Computed values

Crystal; Space group; Case; Method; Remark; Result
hafnium orthosilicate; I4_1/amd; substitutional F impurity at the O site adjacent to a substitutional N impurity at the O site, charge -1, spin 1/2, about Cs symmetry, nucleus: Si with 1 N at 1.63 Å, 2 O at 1.65 Å and 1 Si at 2.64 Å, with the most spin; HSE06 hybrid DFT; "this charge is never the stable one; the isotropic part lacks core polarization"; "isotropic ²⁹Si hyperfine parameter A_iso -526 MHz; b(²⁹Si) (A∥ = a + 2b) -46.7 MHz"
second transition state of HF2⁻-induced Si-Si bond cleavage in the Si cluster model Si(OH)3-SiH(SiH3)2 in aqueous solution; -; "3 further explicit waters, etchant at 1 mol/L, associative path; at this point: Si-Si breaks"; B3LYP-D4/C-PCM; -; "Si-Si bond distance (bond to the leaving group) 2.989 Å; modulus of the imaginary frequency ω_i 106 1/cm"
amorphous In-Ga-Zn oxide (In:Ga:Zn = 1:1:4); -; O atom (neighbours Zn at 1.90 Å (which has 5 O), Zn at 1.90 Å (4 O), Zn at 1.94 Å (4 O)), defect-free, quenched sample 5, 1 eV broadening, energy scale calibrated to ZnO's measured peak; r²SCAN with half a core hole; "not checked against measurements; a learned potential made the glass"; "O K-edge absorption cross section at the 1st of 2 peaks 1.14 Mb; oxygen K-edge photoabsorption cross section at peak 2 of 2 0.57 Mb"
amorphous oxide of In and Zn in the atomic ratio 1:5; -; "Zn atom (bonded to 4 O; 2.72 Å from the defect) at an O vacancy (charge 0; the missing O was bonded to 2 In and 2 Zn; nearest metals In at 1.2 Å, Zn at 2.0 Å, In at 2.5 Å, Zn at 2.7 Å and Zn at 3.6 Å)"; r2SCAN meta-GGA; "such values missed their lab check; a learned potential made the glass"; "electric quadrupole interaction constant C_Q(⁶⁷Zn) -23.4 MHz; asymmetry parameter of the nuclear quadrupole interaction 0.39"
gaseous FeBr(CO)3; -; name: bromotricarbonyliron; G0W0@ωB97X-D3(BJ)//ωB97X-D3(BJ); "not checked against measurements; a ground state's spin is unsure"; "vertical ionization energy from occupied level 7 (counted from the HOMO, degenerate levels as one) 9.9 eV; vertical ionization energy from occupied level 8 (counted from the HOMO, degenerate levels as one) 10.0 eV; vertical ionization energy from occupied level 9 (counted from the HOMO, degenerate levels as one) 10.2 eV; vertical ionization energy from occupied level 10 (counted from the HOMO, degenerate levels as one) 10.5 eV; vertical ionization energy from occupied level 11 (counted from the HOMO, degenerate levels as one) 10.6 eV; vertical ionization energy from occupied level 12 (counted from the HOMO, degenerate levels as one) 10.8 eV"
an extra Pd atom in hydrogenated amorphous silicon nitride (SiN:H) with 20% H; -; charge 0, mean over cells' lowest sites; PBEsol on r²SCAN geometries; "not checked against measurements; the glass is a bond-switching model; the guest binds to a flaw of the glass in some cells"; "formation energy in the Pd-rich limit (bulk Pd reference) 0.94 eV; E_sol (ref. free Pd atom) -3.50 eV"
magnesia; -; substitutional Li impurity at the Mg site adjacent to an O vacancy, charge 0, spin 1/2, about C4v symmetry, nucleus: Li with 5 O at 1.98 to 2.16 Å, part of the defect, 4.46 Å from the atom with the most spin; PBEsol on HSE06 geometries; -; "isotropic hyperfine constant a(⁷Li) 7.14 MHz; anisotropic ⁷Li hyperfine constant b (A∥ = a + 2b) 1.72 MHz; ⁷Li quadrupole coupling constant (QCC) -0.04 MHz; atomic spin population (Voronoi partitioning) 0.077 electrons"
reaction MoHCp(CO)3* → MoHCp(CO)2* + CO* on Mo(110) precovered with 9.1 NH per nm²; -; 1.75 nm² of surface per periodic cell; harmonic transition-state theory on r²SCAN+rVV10//rev-vdW-DF2; "the same calculation in rev-vdW-DF2 missed its lab check on clean surfaces' barriers; the layer has a lower arrangement that the search missed; may be too fast, as any rise to the separated fragments isn't counted"; log10 of the reactive sticking coefficient at 300 °C, neglecting site blocking by the layer 0.0
α-cristobalite SiO2(101) with 4.9 single silanols per nm²; -; "band of the O-H stretch of weakly hydrogen-bonded OH bonded to Si (the higher in wavenumber of 2 such; one mode per cell) at the reacting site after the step O-MoOCl3* + NH3 → O-MoOCl2(NH2)* + HCl (earlier: MoOCl4 binds at O-H and loses Cl as HCl), 1.6 nm² cell"; r²SCAN+rVV10; "not checked against measurements; the product may have lower forms"; IR intensity per cell with the field normal to the surface 4.0 km/mol
individual Sr atom on a free-standing 1H-MoSe2 monolayer in which O occupies one Se site of the upper Se plane; -; -; r²SCAN+rVV10; "not checked against measurements; assumes that the spin changes freely"; "E_b(top→bottom) through the sheet, referenced to the landing site 5.52 eV; through-sheet diffusion barrier from below, starting at the landing site 4.36 eV"
amorphous In-Zn oxide (In:Zn = 2:1); -; "O atom (bonded to 2 In and 2 Zn; 2.86 Å from the defect) at interstitial H (charge +1; as a hydroxyl; nearest metals In at 2.6 Å, Zn at 2.6 Å, In at 2.7 Å, In at 2.7 Å and In at 3.0 Å)"; r2SCAN meta-GGA; "such values missed their lab check; a learned potential made the glass; includes a lasting rearrangement of the glass"; "nuclear quadrupole coupling constant C_Q of ¹⁷O 1.92 MHz; asymmetry parameter of the nuclear quadrupole interaction 0.56"
gas-phase dissociation Zr(OMe)4(OMe2) → Zr(OMe)3(OMe2) + OCH3; -; -; ωB97M-V//ωB97X-D3(BJ); not checked against measurements; bond cleavage energy at 0 K 4.83 eV
HfSiO4 on Si(001); -; "O atom (bonded to 2 Si at 1.68 to 1.78 Å and 1 Hf at 2.50 Å; 1.8 Å from the defect's centre; 0.3 Å into the amorphous HfSiO4 from the interface) at a Si dangling bond (backed by two Si and one O) (charge -1; 0.3 Å into the Si from the interface) in a stack"; HSE06 hybrid DFT; one small model of the interface; IAO partial charge on O in the ground state -0.87 e
β-Si3N4(0001) with 6.0 surface NH2 and 6.0 surface NH species per square nanometre; -; "reaction N-SiH2(NEt2)* + NH2 → N-SiH(NH2)(NEt2)* + H (ligand's substitution by a radical; following N-H* + SiH2(NEt2)2 → N-SiH2(NEt2)* + HNEt2; the grafted Si is bonded to one NH of the surface), cell cross-section 1.50 nm² parallel to the surface"; r²SCAN+rVV10; "not checked against measurements; a barrierless path may exist; a higher saddle may lie on the way; a lower path may exist; an electron probably moves on adsorption; the surface has already gained unpaired spins"; activation energy from the adsorbed state 0.61 eV
α-In2Se3-type In2S2Se monolayer ordered S-In-Se-In-S upward; -; in a form that is polar, but stacked as AbBaC, on the polar form's lattice; r2SCAN meta-GGA; not checked against measurements; E − E_polar 2.68 meV per 5-atom cell
amorphous In-Ga-Zn oxide (In:Ga:Zn = 2:3:1); -; O atom (bonded to 1 In and 3 Ga at 1.88 to 2.40 Å), defect-free, quenched sample 3; r2SCAN meta-GGA; "such values missed their lab check; a learned potential made the glass"; "nuclear quadrupole coupling constant C_Q of ¹⁷O 3.25 MHz; asymmetry parameter of the nuclear quadrupole interaction 0.57"
O vacancy with added NH near the interface of orthorhombic Hf0.5Zr0.5O2(100) on amorphous Al2O3; -; within non-crystalline Al2O3, 0.7 Å from interface no. 1; HSE06 hybrid DFT; "one site in one model; this method missed its lab check"; isotropic 14N hyperfine splitting constant of the atom bearing the most spin density, in the +1 charge state 31.5 MHz
anatase (titania); -; substitutional vanadium impurity at the Ti site, charge -1, spin 1, about C2v symmetry, nucleus: V with 6 O at 1.93 to 2.07 Å, part of the defect and with the most spin; PBEsol on HSE06 geometries; not checked against measurements; ⁵¹V quadrupolar coupling constant 5.71 MHz
gas-phase conversion of Hf(CH3O)4 to Hf(CH3O)3I via protonolysis by HI with release of CH3OH; -; -; transition-state theory with Eckart tunneling on PBE0-D3(BJ)//ωB97X-D3(BJ); "the same calculation in ωB97M-V missed its lab check on rates; overstated, as the saddle lies below the reactants"; "log10(k_∞/cm³ molecule⁻¹ s⁻¹) at 100 °C -11.3; log10(k_∞/cm³ molecule⁻¹ s⁻¹) at 200 °C -11.7; log10(k_∞/cm³ molecule⁻¹ s⁻¹) at 300 °C -11.9; log10(k_∞/cm³ molecule⁻¹ s⁻¹) at 400 °C -12.1"
the reaction Ti(C6H6)2* → Ti(cyclo[CCHCHCHCHCH])(C6H6)* + H* on Si-terminated C54-TiSi2(111) precovered with 1.7 C6H6 per nm²; -; 1.82 nm² cell; rev-vdW-DF2; "this method missed its lab check on clean surfaces' barriers; the barrier may be too low, as DFT didn't follow the whole path; it binds differently on the clean surface"; difference in gas-referenced transition-state energy between the covered and clean surfaces (covered − clean) -0.16 eV
reaction TiBr4* + H* → TiBr3* + HBr* on Al-terminated γ-TiAl(110) precovered with 8.8 H per nm²; -; 1.37 nm² of surface per periodic cell; RPBE//rev-vdW-DF2; "the layer rearranges into a higher form than its reference, and a lower one may exist; the path's real top is probably higher; only an estimate, as no saddle converged"; E_a relative to separately adsorbed reactants 2.40 eV
cubic Y2O3; Ia-3; vacancy of Y, on the Y site with 6 O neighbours at a mean 2.28 Å, net spin 1 μB at charge 0 and 0 μB at charge -1; r2SCAN meta-GGA; "one charge is never the lowest (negative U); such energies were too low in their lab check"; "vertical emission energy for radiative capture of an electron by the defect in charge state 0 2.01 eV; vertical absorption energy for exciting an electron from the defect at charge -1 to the conduction band 4.46 eV"
the reaction HCOOH* → CHOH* + O* on Rh(111) precovered with 3.0 PF3 per nm²; -; 1.01 nm² cell; harmonic transition-state theory on r²SCAN+rVV10//rev-vdW-DF2; "the same calculation in rev-vdW-DF2 missed its lab check on clean surfaces' barriers; the barrier may be too high, as the path starts above the reactants' lowest state; any barrier to entering the layer is left out; the slab's lower magnetic state isn't used"; log10 of the reactive sticking coefficient at 300 °C, neglecting site blocking by the layer -4.7
dissociation of SiH3N(CH3)2* into N(CH3)2* and SiH3* on the Si-terminated Mo3Si(110) slab precovered by PF3 at 3.7 per nm²; -; 1.35 nm² of surface per periodic cell; rev-vdW-DF2; -; "d_TS(N-Si), breaking bond 3.12 Å; magnitude of the TS imaginary frequency with the slab atoms held fixed 130 1/cm; net charge on the adsorbate at the saddle point (Bader partitioning) -0.65 e; zero-point energy contribution to the forward activation barrier -0.07 eV"